First-principles data

Au2 Ca1 Ga2 Zn2 (space group R-3m) by PET-OMat-S (machine-learned potential) -> formation energy -0.4 eV per atom
C1 Mo1 W1 (space group P-3m1) by DFT-PBEsol -> DOS near E_F (about ±0.4 eV) 0.487 states/eV per atom
Al1 Au1 Pd2 (space group P4/mmm), point defect Cu_Pd, 1-in-16 replacement by DFT-PBEsol -> substitutional energy 1.0 eV
A15 Mo3Si, point defect Rh_Mo, 1-in-24 replacement by DFT (LDA) -> DOS near E_F (about ±0.4 eV) 0.552 states/eV per atom
Ag1 Ba2 O6 Sb1 (space group I4/m) by DFT-r2SCAN -> C44 26.24 GPa, Hill-averaged Poisson ratio 0.330, longitudinal wave velocity of the polycrystalline aggregate 4.994 km s⁻¹, transverse acoustic velocity v_T in polycrystalline form 2.518 km s⁻¹, elastic Debye temperature θ_D 343.9 K
SrRh2As2 (space group I4/mmm), (100) surface, 6.0 Å film by DFT (LDA) (remark: doubtful: it includes the strain energy of another functional's geometry) -> surface energy σ 1.3 J m-2
C49-TiSi2 by PBEsol+DMFT -> largest screened d-shell local moment in the paramagnetic phase 0.063 Bohr magnetons, max. d-shell μ_inst 1.633 Bohr magnetons, m*/m_band 1.097
ZrRhAl2 (space group P4/mmm) by OFR2 -> DOS near E_F (about ±0.4 eV) 0.568 states/eV per atom
Nb5 Ta6 (space group C2/m), (001) slab, 12.4-Å-thick slab by DFT-r2SCAN -> ⟨d_NN⟩ 2.729 Å, slab thickness between the outermost nuclei 11.11 Å, min. internuclear distance 2.554 Å
Mg2Pb3Se3TeS (space group Imm2) by SCAN+rVV10 -> median energy of optical transitions 3.120 eV
B2 Cr1 W1 (space group I4_1md), (100) slab, 4.5-Å-thick slab by DFT-PBEsol -> DOS near E_F (about ±0.2 eV) 0.709 states/eV per atom, electron spin polarization in an energy window around E_F -3.39 %, maximum atom-resolved spin moment 0.986 Bohr magnetons
Br6 Pb1 Rb4 (space group R-3c), point defect Ga_Pb, 1-in-4 replacement by DFT-r2SCAN -> net magnetic moment of the simulation cell (spin only) 1 Bohr magnetons, maximum atom-resolved spin moment 0.389 Bohr magnetons
Al2 C1 O1 (space group I-42d), (110) slab, 7.8-Å-thick slab by DFT-HSE06 -> ⟨d_NN⟩ 1.861 Å, slab thickness between the outermost nuclei 6.544 Å, min. internuclear distance 1.766 Å
Au1 Cu1 Ge2 Sr1 (space group I-4m2) by r2SCAN+SOC -> DOS near E_F (about ±0.4 eV) 0.315 states/eV per atom
Cu1 Li4 Ni7 (space group Pm) by DFT-PBEsol -> volume per atom 11 Å3/atom
Fe1 Ni2 Pt2 (space group R3m) by PET-OMat-S (machine-learned potential) -> min. optical phonon freq. at Γ (imag. as negative) 48.78 cm⁻¹
Al4 Ga1 In1 Se6 (space group Cm) by r2SCAN+D3(BJ) -> mixing energy relative to GaAl2Se3 and InAl2Se3 in the C2/m structure 3.794 meV per atom
Ca1 Cu1 Ga2 Pd1 (space group I-4m2) by DFT-r2SCAN -> formation energy -0.5 eV per atom
Fe5 Ga1 (space group C2/m), (100) slab, 10.3-Å-thick slab by DFT-r2SCAN -> calculated bandgap 0.0 eV
Sc3VRu4 (space group P4/mmm), Zr substituting for Sc (14-fold site), 1 in 12 by DFT-r2SCAN -> substitutional energy -0.3 eV
C1 S1 Sc2 (space group P6_3/mmc), (11-20) slab, 3.4-Å-thick slab by DFT-r2SCAN -> surface energy σ 1.4 J m-2
Ba2 Ga1 Pt3 (space group Pmm2), point defect Ge_Ga, 1-in-4 replacement by DFT-r2SCAN -> DOS near E_F (about ±0.4 eV) 0.468 states/eV per atom
rock-salt SnSe (space group Fm-3m), point defect Co_Sn, 6.25% Co-doped by PBEsol+DMFT -> largest screened d-shell local moment in the paramagnetic phase 1.833 Bohr magnetons, max. d-shell μ_inst 1.913 Bohr magnetons
B2 VRu, point defect Rh_V, 1-in-16 replacement by MACE-MPA-0 (machine-learned potential) -> substitutional energy 0.0 eV
MnFeSi2 (space group P21), neutral Mn vacancy, 32-atom cell, from the pure elements by DFT-PBEsol -> E_f 1.5 eV
Cu2 Mg1 Pd1 Sc4 (space group R-3m), (11-20) slab, 7.0-Å-thick slab by DFT-r2SCAN -> ⟨d_NN⟩ 2.740 Å, slab thickness between the outermost nuclei 5.570 Å, min. internuclear distance 2.609 Å
Fe5 Ni3 Pd1 Pt1 (space group Amm2) by PET-OMat-S (machine-learned potential) (remark: without LO-TO splitting) -> highest Γ-point phonon frequency 261 cm⁻¹
Mo4 P6 Ta1 W1 (space group P1), point defect V_Mo⁰ (site 4 of 4), 36-atom supercell, elemental reference states by DFT-r2SCAN -> E_f 2.1 eV
Al1 C1 Nb1 Zr1 (space group P-6m2), (11-20) slab, 7.9-Å-thick slab by DFT-r2SCAN -> work function Φ 3.2 eV
Co1 Ir1 Ta1 (space group P6_3/mmc), point defect Nb_Ta, 16.7% Nb-doped by DFT-HSE06 -> DOS near E_F (about ±0.4 eV) 0.498 states/eV per atom
Cs1 O1 (space group Cmce), (110) slab, 15.9-Å-thick slab by DFT-HSE06 -> electron affinity χ 0.6 eV
Ge2 S1 Se1 (space group Pmc2_1), two-dimensional structure, 1 monolayer by DFT (LDA) (remark: doubtful) -> electron affinity χ 3.6 eV